Crystal	Space group	Functional	Elastic shear modulus [GPa]	Elastic modulus [GPa]	Poisson ratio (ν)	D_calc [g/cm³]	K [GPa]	A^U
Ca3NbO6	P21/c	r2SCAN	54.2	141	0.30	3.87	117	0.27
Zr5BN4	I4/m	r2SCAN	164	401	0.22	6.93	239	0.08
C10H20N4O4S	P-1	r2SCAN+rVV10	9.2	24.2	0.32	1.48	13.6	24
CuGeSiTi	P4/nmm	r2SCAN	86.2	212	0.23	6.16	131	0.27